When LaPt2Ge2 (P4/nmm) is calculated with r2SCAN meta-GGA, the net magnetization is 0.00 Bohr magnetons per atom. When tetragonal HoRhIrSi₂ (P4/nmm, #129) is calculated with GGA-PBEsol (remark: 4f moments left out), the net magnetization is 0.00 Bohr magnetons per atom. We ran HSE06+D3 on monoclinic MgSnI₄ (C2/m, #12) and found that its net magnetization is 0.00 Bohr magnetons per atom. When rhombohedral RuOsIr₂ (R3m, #160) is calculated with r2SCAN meta-GGA, the net magnetization is 0.00 Bohr magnetons per atom. We ran r2SCAN meta-GGA on trigonal Ba₃RhAs (P3m1, #156) and found that its net magnetization is 0.00 Bohr magnetons per atom. When cubic Na₂MoO₄ is calculated with r2SCAN+U, the net magnetization is 0.00 Bohr magnetons per atom. We ran r2SCAN+D4 on SiTe (R3m) and found that its net magnetization is 0.00 Bohr magnetons per atom. When Au2ZrSn (Fm-3m) is calculated with r2SCAN meta-GGA, the net magnetization is 0.00 Bohr magnetons per atom. When Ca4CdO5 (I4/m) is calculated with r2SCAN meta-GGA, the net magnetization is 0.00 Bohr magnetons per atom. When C14 Laves phase YRe₂ is calculated with r2SCAN meta-GGA, the net magnetization is 0.00 Bohr magnetons per atom. When CsBO2 (Cmc21) is calculated with r2SCAN+rVV10, the net magnetization is 0.00 Bohr magnetons per atom. When GdCu4Al8 (I4/mmm) is calculated with r2SCAN meta-GGA, the net magnetization is 0.00 Bohr magnetons per atom. When MoReP (Pnma) is calculated with r2SCAN meta-GGA, the net magnetization is 0.00 Bohr magnetons per atom. When hexagonal Sc₄C₂PI (P6₃/mmc, #194) is calculated with r2SCAN+rVV10, the net magnetization is 0.00 Bohr magnetons per atom. We ran r2SCAN meta-GGA on orthorhombic WOs₂ (Cmcm, #63) and found that its net magnetization is 0.00 Bohr magnetons per atom. When TaRu3C (Pm-3m) is calculated with r2SCAN meta-GGA, the net magnetization is 0.00 Bohr magnetons per atom.